{"formula": "Pb2SeSn2Te3", "sg": "Pm", "xc": "rev-vdW-DF2", "formation enthalpy [eV/atom]": -0.34}